Relaxed structures from a DFT study of Mg substituting for Al at the Σ3 (112)[1-10] symmetric tilt grain boundary in CsCl-type RhAl

They can include metastable forms and reference structures, such as a clean host or a free molecule. Learned potentials proposed many of the starting structures, and made any amorphous part.

A periodic cell (Al95MgRh96), relaxed in r2SCAN with the first 24 atoms held:
192
Lattice="8.4246 5.159 0 -8.4246 5.159 0 0 0 29.5467" pbc="T T T"
Rh -2.107 2.631 0
Rh 2.106 2.631 0
Al -6.319 5.204 0
Al -2.106 5.204 0
Al 2.106 5.204 0
Al 6.318 5.204 0
Rh -2.106 7.79 0
Rh 2.106 7.79 0
Al 0 1.769 1.339
Al -4.212 6.928 1.339
Al 0 6.928 1.339
Al 4.212 6.928 1.339
Rh -4.213 4.329 1.374
Rh 0 4.329 1.374
Rh 4.213 4.329 1.374
Rh 0 9.488 1.374
Al 0 1.769 28.207
Rh -4.213 4.329 28.173
Rh 0 4.329 28.173
Rh 4.213 4.329 28.173
Al -4.212 6.928 28.207
Al 0 6.928 28.207
Al 4.212 6.928 28.207
Rh 0 9.488 28.173
Al -2.106 3.462 2.481
Al 2.107 3.462 2.481
Rh -6.318 6.055 2.51
Rh -2.105 6.055 2.51
Rh 2.107 6.055 2.509
Rh 6.319 6.055 2.509
Al -2.106 8.621 2.481
Al 2.107 8.621 2.481
Al 0.001 0.02 3.726
Al -4.211 5.179 3.726
Al 0.001 5.179 3.726
Al 4.214 5.179 3.726
Rh -4.212 2.594 3.774
Rh 0.001 2.593 3.774
Rh 4.213 2.593 3.775
Rh 0.001 7.752 3.774
Al -2.105 1.73 4.943
Al 2.108 1.73 4.944
Al -2.105 6.889 4.944
Al 2.107 6.889 4.943
Rh -6.317 4.314 4.953
Rh -2.104 4.314 4.953
Rh 2.108 4.314 4.953
Rh 6.32 4.314 4.953
Rh 0.002 0.864 6.173
Al -4.21 3.452 6.173
Al 0.003 3.451 6.174
Al 4.214 3.452 6.175
Rh -4.21 6.024 6.175
Rh 0.002 6.023 6.173
Rh 4.215 6.024 6.171
Al 0.002 8.61 6.174
Rh -2.103 2.586 7.381
Rh 2.109 2.585 7.384
Al -6.316 5.165 7.386
Al -2.102 5.165 7.387
Al 2.11 5.165 7.385
Al 6.321 5.165 7.385
Rh -2.103 7.744 7.384
Rh 2.109 7.745 7.381
Al 0.003 1.718 8.597
Rh -4.208 4.307 8.592
Rh 0.005 4.304 8.594
Rh 4.216 4.309 8.592
Al -4.208 6.879 8.599
Al 0.005 6.877 8.597
Al 4.216 6.878 8.595
Rh 0.002 9.463 8.594
Al -2.1 3.44 9.825
Al 2.113 3.439 9.829
Rh -6.318 6.013 9.815
Rh -2.097 6.013 9.815
Rh 2.113 6.018 9.808
Rh 6.321 6.018 9.808
Al -2.103 8.599 9.829
Al 2.11 8.599 9.824
Rh -4.207 2.582 10.986
Rh 0.004 2.572 10.994
Al -4.207 5.151 11.043
Al 0.003 5.153 11.043
Rh -4.207 7.722 10.975
Rh 0.008 7.731 10.994
Al 0.007 10.312 11.043
Al 4.217 5.145 11.06
Rh 2.078 4.295 12.241
Rh 6.358 4.295 12.241
Al -2.095 1.712 12.286
Al 2.123 1.719 12.303
Rh -6.321 4.274 12.255
Rh -2.093 4.273 12.255
Al -2.111 6.878 12.303
Al 2.108 6.871 12.286
Rh 0.012 0.847 13.403
Al -4.206 3.413 13.425
Al 0.004 3.405 13.437
Rh -4.205 5.95 13.409
Rh 0.002 6.007 13.404
Rh 4.22 6.068 13.393
Al 0.008 8.564 13.437
Mg 4.219 3.422 13.475
Rh -2.099 2.533 14.778
Rh 2.042 2.516 14.812
Al -6.313 5.118 14.773
Al -2.094 5.118 14.773
Al 2.107 5.112 14.762
Al 6.335 5.113 14.763
Rh -2.027 7.675 14.812
Rh 2.114 7.692 14.778
Al -4.206 3.379 16.107
Al -0.004 3.389 16.118
Al 4.218 3.365 16.147
Rh -4.205 5.987 16.146
Rh 4.219 5.964 16.128
Al 0.015 8.548 16.119
Rh -0.003 0.822 16.153
Rh 0.016 5.981 16.153
Al -2.107 1.691 17.252
Al 2.108 1.69 17.262
Rh -6.31 4.259 17.288
Rh -2.103 4.259 17.288
Rh 2.11 4.26 17.294
Rh 6.325 4.259 17.294
Al -2.097 6.849 17.262
Al 2.119 6.85 17.252
Al -4.207 5.134 18.5
Al 0.005 5.134 18.505
Al 4.217 5.135 18.5
Rh 4.218 7.716 18.545
Al 0.005 10.293 18.505
Rh 0.002 2.56 18.553
Rh -4.207 7.716 18.56
Rh 0.008 7.718 18.553
Al -2.103 3.426 19.72
Al 2.108 3.427 19.721
Rh -6.314 6.001 19.732
Rh -2.102 6.001 19.732
Rh 2.112 6.002 19.731
Rh 6.321 6.002 19.731
Al -2.1 8.586 19.721
Al 2.111 8.585 19.72
Rh -4.209 4.292 20.95
Al 4.216 6.865 20.949
Al 0.003 1.706 20.951
Rh 0.003 4.293 20.952
Rh 4.216 4.293 20.952
Al -4.209 6.864 20.955
Al 0.004 6.865 20.951
Rh 0.004 9.452 20.952
Rh -2.104 2.574 22.161
Rh 2.109 2.574 22.162
Al -6.316 5.153 22.162
Al -2.103 5.153 22.162
Al 2.109 5.154 22.161
Al 6.321 5.154 22.161
Rh -2.103 7.733 22.162
Rh 2.109 7.733 22.161
Rh 0.002 0.855 23.372
Al -4.21 3.442 23.373
Al 0.002 3.442 23.373
Al 4.214 3.442 23.373
Rh -4.21 6.014 23.373
Rh 0.003 6.014 23.373
Rh 4.215 6.014 23.372
Al 0.002 8.601 23.373
Al -2.105 1.722 24.603
Al 2.107 1.723 24.603
Rh -6.317 4.306 24.593
Rh -2.105 4.306 24.593
Rh 2.108 4.306 24.593
Rh 6.32 4.306 24.593
Al -2.104 6.881 24.603
Al 2.108 6.881 24.603
Al 0.001 0.015 25.821
Rh -4.212 2.588 25.772
Rh 0.001 2.588 25.772
Rh 4.213 2.588 25.772
Al -4.211 5.173 25.821
Al 0.001 5.174 25.82
Al 4.214 5.174 25.82
Rh 0.001 7.747 25.772
Rh -6.318 6.052 27.037
Rh -2.106 6.052 27.037
Rh 2.107 6.052 27.037
Rh 6.319 6.053 27.037
Al -2.106 3.459 27.067
Al 2.107 3.459 27.066
Al -2.106 8.618 27.066
Al 2.107 8.618 27.067

A periodic cell (Al95MgRh96), relaxed in r2SCAN with the first 24 atoms held:
192
Lattice="8.4246 5.159 0 -8.4246 5.159 0 0 0 29.5467" pbc="T T T"
Rh -2.107 2.631 0
Rh 2.106 2.631 0
Al -6.319 5.204 0
Al -2.106 5.204 0
Al 2.106 5.204 0
Al 6.318 5.204 0
Rh -2.106 7.79 0
Rh 2.106 7.79 0
Al 0 1.769 1.339
Al -4.212 6.928 1.339
Al 0 6.928 1.339
Al 4.212 6.928 1.339
Rh -4.213 4.329 1.374
Rh 0 4.329 1.374
Rh 4.213 4.329 1.374
Rh 0 9.488 1.374
Al 0 1.769 28.207
Rh -4.213 4.329 28.173
Rh 0 4.329 28.173
Rh 4.213 4.329 28.173
Al -4.212 6.928 28.207
Al 0 6.928 28.207
Al 4.212 6.928 28.207
Rh 0 9.488 28.173
Al -2.106 3.46 2.48
Al 2.107 3.46 2.48
Rh -6.318 6.053 2.509
Rh -2.106 6.053 2.509
Rh 2.107 6.053 2.509
Rh 6.319 6.053 2.51
Al -2.106 8.619 2.481
Al 2.107 8.619 2.48
Al 0.001 0.016 3.726
Al -4.211 5.175 3.726
Al 0.001 5.175 3.726
Al 4.213 5.175 3.726
Rh -4.212 2.59 3.774
Rh 0.001 2.59 3.774
Rh 4.213 2.59 3.774
Rh 0.001 7.749 3.774
Al -2.105 1.725 4.943
Al 2.107 1.725 4.943
Al -2.105 6.884 4.942
Al 2.107 6.884 4.943
Rh -6.317 4.309 4.953
Rh -2.105 4.309 4.952
Rh 2.107 4.309 4.953
Rh 6.32 4.309 4.953
Rh 0.002 0.858 6.173
Al -4.21 3.445 6.173
Al 0.002 3.445 6.173
Al 4.214 3.445 6.173
Rh -4.21 6.018 6.173
Rh 0.002 6.018 6.173
Rh 4.214 6.017 6.173
Al 0.002 8.604 6.173
Rh -2.104 2.579 7.382
Rh 2.108 2.577 7.384
Al -6.316 5.157 7.385
Al -2.104 5.157 7.384
Al 2.108 5.157 7.385
Al 6.321 5.158 7.385
Rh -2.104 7.737 7.383
Rh 2.109 7.736 7.384
Al 0.003 1.711 8.596
Rh -4.209 4.298 8.592
Rh 0.003 4.298 8.592
Rh 4.214 4.296 8.594
Al -4.21 6.869 8.596
Al 0.004 6.869 8.596
Al 4.216 6.87 8.596
Rh 0.004 9.455 8.594
Al -2.102 3.431 9.826
Al 2.108 3.43 9.827
Rh -6.315 6.004 9.814
Rh -2.102 6.007 9.813
Rh 2.111 6.004 9.814
Rh 6.322 6.01 9.81
Al -2.102 8.589 9.819
Al 2.112 8.589 9.826
Rh 0.002 2.567 10.991
Al -4.208 5.139 11.044
Al 0.005 5.139 11.044
Al 4.215 5.141 11.044
Rh -4.211 7.721 10.993
Rh 0.009 7.721 10.993
Rh 4.22 7.726 10.991
Al 0.006 10.3 11.044
Rh 6.324 4.253 12.215
Al -2.101 1.69 12.307
Al 2.116 1.7 12.287
Rh -6.31 4.259 12.258
Rh -2.101 4.267 12.252
Rh 2.108 4.259 12.258
Al -2.101 6.855 12.289
Al 2.107 6.859 12.287
Rh 0.042 0.841 13.39
Al -4.207 3.39 13.433
Al 0.005 3.39 13.433
Al 4.225 3.392 13.432
Rh -4.209 5.986 13.4
Rh 0.01 5.986 13.4
Rh 4.183 6.001 13.39
Al -0.002 8.551 13.432
Rh 2.117 2.527 14.774
Rh -2.1 2.581 14.774
Al -6.31 5.109 14.774
Al -2.098 5.105 14.774
Al 2.114 5.109 14.774
Mg 6.325 5.098 14.774
Rh -2.099 7.62 14.774
Rh 2.108 7.686 14.774
Al -4.207 3.391 16.114
Al 0.005 3.391 16.114
Al 4.225 3.393 16.115
Rh -4.209 5.987 16.148
Rh 0.01 5.987 16.147
Al -0.002 8.552 16.115
Rh 0.042 0.842 16.157
Rh 4.183 6.002 16.157
Al -2.101 1.691 17.24
Al 2.116 1.7 17.26
Rh -6.31 4.26 17.289
Rh -2.101 4.267 17.295
Rh 2.107 4.26 17.289
Rh 6.323 4.254 17.332
Al -2.101 6.856 17.258
Al 2.107 6.859 17.26
Al -4.208 5.14 18.503
Al 0.005 5.139 18.503
Al 4.215 5.142 18.503
Al 0.005 10.301 18.503
Rh 0.001 2.567 18.556
Rh -4.212 7.721 18.554
Rh 0.008 7.721 18.554
Rh 4.22 7.727 18.556
Al -2.102 3.432 19.721
Al 2.108 3.431 19.72
Rh -6.315 6.005 19.733
Rh -2.102 6.007 19.734
Rh 2.111 6.005 19.733
Rh 6.322 6.011 19.737
Al -2.102 8.59 19.728
Al 2.112 8.59 19.721
Al 0.002 1.712 20.951
Rh -4.209 4.299 20.954
Rh 0.003 4.299 20.954
Rh 4.214 4.297 20.953
Al -4.21 6.87 20.951
Al 0.004 6.87 20.951
Al 4.216 6.871 20.951
Rh 0.004 9.456 20.953
Rh -2.104 2.58 22.165
Rh 2.108 2.578 22.163
Al -6.316 5.158 22.162
Al -2.104 5.158 22.163
Al 2.109 5.158 22.162
Al 6.321 5.159 22.162
Rh -2.104 7.737 22.164
Rh 2.109 7.737 22.163
Rh 0.002 0.859 23.374
Al -4.21 3.446 23.374
Al 0.002 3.446 23.374
Al 4.214 3.446 23.374
Rh -4.21 6.018 23.374
Rh 0.002 6.018 23.374
Rh 4.214 6.018 23.373
Al 0.002 8.605 23.374
Al -2.105 1.726 24.604
Al 2.107 1.725 24.603
Rh -6.317 4.309 24.594
Rh -2.105 4.31 24.595
Rh 2.107 4.309 24.594
Rh 6.32 4.31 24.594
Al -2.105 6.884 24.604
Al 2.108 6.884 24.603
Al 0.001 0.017 25.821
Rh -4.212 2.59 25.773
Rh 0.001 2.591 25.773
Rh 4.213 2.591 25.773
Al -4.211 5.176 25.821
Al 0.001 5.176 25.821
Al 4.214 5.176 25.821
Rh 0.001 7.75 25.773
Rh -6.318 6.054 27.037
Rh -2.106 6.054 27.038
Rh 2.107 6.054 27.037
Rh 6.319 6.054 27.037
Al -2.106 3.46 27.067
Al 2.107 3.46 27.067
Al -2.106 8.619 27.067
Al 2.107 8.619 27.067

A periodic cell (Al95MgRh96), relaxed in r2SCAN with the first 24 atoms held:
192
Lattice="8.4246 5.159 0 -8.4246 5.159 0 0 0 29.5467" pbc="T T T"
Rh -2.107 2.631 0
Rh 2.106 2.631 0
Al -6.319 5.204 0
Al -2.106 5.204 0
Al 2.106 5.204 0
Al 6.318 5.204 0
Rh -2.106 7.79 0
Rh 2.106 7.79 0
Al 0 1.769 1.339
Al -4.212 6.928 1.339
Al 0 6.928 1.339
Al 4.212 6.928 1.339
Rh -4.213 4.329 1.374
Rh 0 4.329 1.374
Rh 4.213 4.329 1.374
Rh 0 9.488 1.374
Al 0 1.769 28.207
Rh -4.213 4.329 28.173
Rh 0 4.329 28.173
Rh 4.213 4.329 28.173
Al -4.212 6.928 28.207
Al 0 6.928 28.207
Al 4.212 6.928 28.207
Rh 0 9.488 28.173
Al -2.106 3.459 2.48
Al 2.107 3.459 2.481
Rh -6.318 6.052 2.509
Rh -2.105 6.052 2.51
Rh 2.107 6.052 2.509
Rh 6.319 6.053 2.509
Al -2.105 8.618 2.481
Al 2.107 8.618 2.481
Al 0.001 0.015 3.726
Al -4.211 5.174 3.727
Al 0.002 5.174 3.726
Al 4.214 5.174 3.726
Rh -4.211 2.589 3.774
Rh 0.001 2.589 3.774
Rh 4.213 2.588 3.774
Rh 0.001 7.747 3.774
Al -2.104 1.723 4.944
Al 2.108 1.722 4.944
Al -2.105 6.882 4.944
Al 2.108 6.881 4.944
Rh -6.317 4.306 4.952
Rh -2.104 4.307 4.953
Rh 2.108 4.306 4.952
Rh 6.32 4.308 4.951
Rh 0.003 0.856 6.171
Al -4.21 3.442 6.174
Al 0.003 3.442 6.174
Al 4.215 3.442 6.173
Rh -4.21 6.014 6.173
Rh 0.003 6.014 6.173
Rh 4.215 6.015 6.171
Al 0.002 8.601 6.173
Rh -2.103 2.574 7.383
Rh 2.111 2.572 7.382
Al -6.316 5.152 7.385
Al -2.103 5.152 7.383
Al 2.111 5.152 7.385
Al 6.322 5.153 7.385
Rh -2.103 7.737 7.379
Rh 2.108 7.731 7.382
Al 0.005 1.705 8.597
Rh -4.213 4.288 8.594
Rh 0.009 4.288 8.594
Rh 4.219 4.294 8.589
Al -4.208 6.864 8.597
Al 0.004 6.864 8.597
Al 4.216 6.864 8.597
Rh 0.001 9.453 8.59
Al -2.101 3.427 9.829
Al 2.108 3.427 9.825
Rh -6.317 5.996 9.812
Rh -2.101 5.988 9.778
Rh 2.114 5.996 9.812
Rh 6.323 6.004 9.81
Al -2.101 8.578 9.841
Al 2.114 8.586 9.825
Rh 0.01 2.558 10.995
Rh 4.185 2.571 10.982
Al 4.218 5.135 11.046
Rh 0.039 7.73 10.982
Rh 4.214 7.717 10.995
Al 0.005 10.294 11.046
Al -4.199 5.142 11.055
Al -0.003 5.142 11.055
Al -2.1 1.693 12.293
Al 2.113 1.694 12.289
Rh -2.1 4.219 12.269
Rh -6.316 4.259 12.261
Rh 2.116 4.259 12.261
Rh 6.325 4.309 12.265
Mg -2.099 6.85 12.289
Al 2.113 6.853 12.289
Rh 0.015 0.83 13.408
Al -4.21 3.381 13.432
Al 0.01 3.381 13.432
Al 4.226 3.376 13.429
Rh -4.252 5.961 13.435
Rh 0.054 5.961 13.435
Rh 4.213 5.989 13.408
Al -0.001 8.535 13.429
Rh -2.098 2.526 14.782
Rh 2.112 2.532 14.782
Al -6.314 5.114 14.777
Al -2.097 5.123 14.765
Al 2.12 5.114 14.776
Al 6.327 5.115 14.775
Rh -2.098 7.698 14.827
Rh 2.117 7.691 14.782
Al -4.204 3.405 16.112
Al 0.004 3.405 16.112
Al 4.218 3.403 16.116
Al 0.007 8.562 16.116
Rh 0.008 0.842 16.151
Rh -4.204 6.003 16.162
Rh 0.006 6.003 16.162
Rh 4.219 6.001 16.151
Al -2.1 1.709 17.259
Al 2.112 1.708 17.259
Rh -6.312 4.274 17.288
Rh -2.1 4.274 17.288
Rh 2.112 4.274 17.288
Rh 6.324 4.281 17.296
Al -2.1 6.869 17.268
Al 2.113 6.867 17.259
Al -4.207 5.15 18.507
Al 0.005 5.15 18.507
Al 4.217 5.151 18.504
Al 0.006 10.31 18.504
Rh -4.207 2.577 18.552
Rh 0.006 2.577 18.552
Rh -4.208 7.737 18.556
Rh 0.007 7.737 18.556
Al -2.101 3.441 19.721
Al 2.111 3.441 19.722
Rh -6.314 6.016 19.732
Rh -2.101 6.016 19.734
Rh 2.111 6.016 19.732
Rh 6.323 6.017 19.733
Al -2.101 8.601 19.723
Al 2.111 8.6 19.722
Al 0.004 1.72 20.951
Rh -4.208 4.306 20.953
Rh 0.004 4.306 20.953
Rh 4.216 4.307 20.954
Al -4.208 6.879 20.952
Al 0.004 6.879 20.952
Al 4.216 6.879 20.951
Rh 0.004 9.466 20.954
Rh -2.103 2.585 22.163
Rh 2.109 2.585 22.163
Al -6.315 5.165 22.163
Al -2.103 5.165 22.163
Al 2.109 5.165 22.163
Al 6.322 5.165 22.163
Rh -2.103 7.745 22.164
Rh 2.11 7.744 22.163
Rh 0.003 0.865 23.373
Al -4.21 3.451 23.374
Al 0.002 3.451 23.374
Al 4.215 3.451 23.374
Rh -4.21 6.024 23.373
Rh 0.003 6.024 23.373
Rh 4.215 6.024 23.373
Al 0.003 8.61 23.374
Al -2.104 1.73 24.604
Al 2.108 1.73 24.604
Rh -6.317 4.314 24.594
Rh -2.104 4.314 24.594
Rh 2.108 4.314 24.594
Rh 6.32 4.314 24.594
Al -2.104 6.889 24.604
Al 2.108 6.889 24.604
Al 0.001 0.02 25.821
Rh -4.211 2.594 25.773
Rh 0.001 2.594 25.773
Rh 4.213 2.594 25.773
Al -4.211 5.179 25.821
Al 0.002 5.179 25.821
Al 4.214 5.179 25.821
Rh 0.001 7.753 25.772
Rh -6.318 6.055 27.037
Rh -2.105 6.055 27.037
Rh 2.107 6.055 27.037
Rh 6.319 6.055 27.037
Al -2.106 3.462 27.067
Al 2.107 3.462 27.067
Al -2.106 8.621 27.067
Al 2.107 8.621 27.067

A slab (Al95MgRh96), relaxed in r2SCAN with the first 24 atoms held:
192
Lattice="8.4246 5.159 0 -8.4246 5.159 0 0 0 41.01" pbc="T T F"
Rh -4.213 4.344 18.525
Rh 0 4.344 18.525
Rh 4.213 4.344 18.525
Rh 0 9.503 18.525
Al 0 1.785 18.557
Al -4.212 6.944 18.557
Al 0 6.944 18.557
Al 4.212 6.944 18.557
Rh -2.107 2.648 19.896
Rh 2.106 2.648 19.896
Al -6.319 5.22 19.896
Al -2.106 5.22 19.896
Al 2.106 5.22 19.896
Al 6.318 5.22 19.896
Rh -2.106 7.807 19.896
Rh 2.106 7.807 19.896
Al 0 1.784 21.236
Al -4.212 6.943 21.236
Al 0 6.943 21.236
Al 4.212 6.943 21.236
Rh -4.213 4.344 21.27
Rh 0 4.344 21.27
Rh 4.213 4.344 21.27
Rh 0 9.503 21.27
Al -4.218 3.423 6.514
Al -0.005 3.422 6.514
Al 4.207 3.423 6.514
Al -0.005 8.582 6.514
Rh -0.005 0.833 6.589
Rh -4.218 5.992 6.589
Rh -0.005 5.992 6.589
Rh 4.207 5.992 6.589
Al -2.112 1.675 7.527
Al 2.1 1.675 7.527
Al -2.112 6.834 7.527
Al 2.1 6.834 7.527
Rh -6.324 4.231 7.653
Rh -2.112 4.231 7.653
Rh 2.101 4.231 7.653
Rh 6.313 4.231 7.653
Rh -0.007 2.568 8.916
Al -4.219 5.154 8.859
Al -0.007 5.154 8.859
Al 4.205 5.154 8.859
Rh -4.219 7.727 8.916
Rh -0.007 7.727 8.916
Rh 4.205 7.727 8.916
Al -0.007 10.312 8.859
Al -2.113 3.44 10.039
Al 2.099 3.44 10.039
Al -2.113 8.599 10.039
Al 2.099 8.599 10.039
Rh -6.325 6.023 10.102
Rh -2.113 6.023 10.102
Rh 2.099 6.023 10.102
Rh 6.312 6.023 10.102
Al -0.006 1.722 11.296
Rh -4.219 4.301 11.305
Rh -0.006 4.301 11.305
Rh 4.206 4.301 11.305
Al -4.218 6.881 11.296
Al -0.006 6.881 11.296
Al 4.206 6.881 11.296
Rh -0.006 9.46 11.305
Rh -2.112 2.6 12.523
Rh 2.1 2.6 12.523
Al -6.324 5.172 12.502
Al -2.111 5.172 12.502
Al 2.101 5.172 12.502
Al 6.313 5.172 12.502
Rh -2.112 7.759 12.523
Rh 2.1 7.759 12.523
Rh -0.004 0.874 13.722
Al -4.217 3.461 13.722
Al -0.004 3.461 13.722
Al 4.208 3.461 13.722
Rh -4.217 6.033 13.722
Rh -0.004 6.033 13.722
Rh 4.208 6.033 13.722
Al -0.004 8.62 13.722
Al -2.109 1.743 14.948
Al 2.103 1.743 14.948
Rh -6.322 4.329 14.946
Rh -2.109 4.329 14.946
Rh 2.103 4.329 14.946
Rh 6.315 4.329 14.946
Al -2.11 6.902 14.948
Al 2.103 6.902 14.948
Rh -4.215 2.607 16.123
Rh -0.002 2.607 16.123
Rh 4.21 2.607 16.123
Rh -0.002 7.765 16.123
Al -0.002 0.033 16.169
Al -4.215 5.192 16.169
Al -0.002 5.192 16.169
Al 4.21 5.192 16.169
Al -2.107 3.476 17.414
Al 2.105 3.476 17.414
Rh -6.32 6.069 17.387
Rh -2.107 6.069 17.387
Rh 2.105 6.069 17.387
Rh 6.317 6.069 17.387
Al -2.107 8.635 17.414
Al 2.105 8.635 17.414
Al -2.107 3.476 22.376
Al 2.106 3.476 22.377
Rh -6.319 6.069 22.406
Rh -2.107 6.069 22.406
Rh 2.105 6.069 22.406
Rh 6.317 6.069 22.406
Al -2.107 8.635 22.378
Al 2.105 8.635 22.377
Al -0.002 0.033 23.624
Al -4.214 5.193 23.624
Al -0.002 5.193 23.624
Al 4.21 5.192 23.624
Rh -4.214 2.608 23.671
Rh -0.002 2.608 23.67
Rh 4.211 2.608 23.671
Rh -0.002 7.767 23.671
Al -2.109 1.742 24.84
Al 2.103 1.742 24.84
Rh -2.109 4.327 24.849
Al -2.109 6.902 24.843
Al 2.103 6.901 24.84
Rh -6.322 4.326 24.85
Rh 2.104 4.326 24.85
Rh 6.315 4.327 24.852
Rh -0.004 0.878 26.07
Al -4.216 3.463 26.073
Al -0.004 3.463 26.073
Al 4.209 3.464 26.076
Rh -4.217 6.038 26.069
Rh -0.004 6.038 26.069
Rh 4.209 6.037 26.07
Al -0.005 8.623 26.076
Rh -2.111 2.595 27.276
Rh 2.101 2.594 27.278
Al -6.325 5.174 27.282
Al -2.111 5.175 27.278
Al 2.103 5.174 27.282
Al 6.313 5.174 27.286
Rh -2.111 7.756 27.282
Rh 2.101 7.753 27.278
Al -0.007 1.728 28.508
Rh -4.218 4.316 28.485
Rh -0.006 4.315 28.485
Rh 4.208 4.315 28.491
Al -4.218 6.889 28.508
Al -0.005 6.889 28.508
Al 4.208 6.887 28.508
Rh -0.008 9.474 28.49
Al -2.112 3.439 29.71
Al 2.098 3.436 29.711
Rh -6.327 6.017 29.698
Rh -2.112 6.024 29.69
Rh 2.102 6.017 29.698
Rh 6.312 6.023 29.703
Al -2.112 8.607 29.738
Al 2.102 8.595 29.711
Rh -4.214 2.581 30.9
Rh -0.011 2.58 30.9
Rh 4.201 2.578 30.905
Rh -0.002 7.736 30.905
Al -4.222 5.156 30.962
Al -0.004 5.156 30.962
Al 4.214 5.157 30.975
Al 8.409 5.157 30.975
Rh -6.329 4.281 32.084
Rh -2.112 4.295 32.071
Rh 2.103 4.281 32.084
Rh 6.311 4.291 32.117
Al -2.113 6.867 32.132
Al -2.113 1.701 32.186
Al 2.09 1.708 32.151
Al 2.109 6.867 32.152
Rh 0.01 0.808 33.345
Rh -4.233 5.941 33.343
Rh 0.011 5.942 33.343
Rh 4.192 5.968 33.346
Al -4.232 3.396 33.462
Al 0.008 3.396 33.463
Al 4.229 3.394 33.462
Al -0.028 8.553 33.463
Rh -2.112 2.646 34.426
Rh 2.12 2.566 34.421
Rh -2.111 7.599 34.408
Rh 2.083 7.724 34.422
Al -6.336 5.146 34.488
Al -2.111 5.131 34.491
Al 2.112 5.146 34.488
Mg 6.313 5.129 34.776
